Na2CdS2 in P3m1 by r2SCAN+rVV10 => ΔE_f -1.07 eV/atom